Computed values

Q: What does PBEsol give for ZrPdSi₂ in R3̄m?
A: The C13 is 109.7 GPa, the C33 is 179.4 GPa, the C44 is 75.78 GPa, the direction-averaged ωp is 3.698 eV, the in-plane Drude plasma frequency is 3.529 eV and the intraband plasma energy for polarisation parallel to the c axis is 4.014 eV.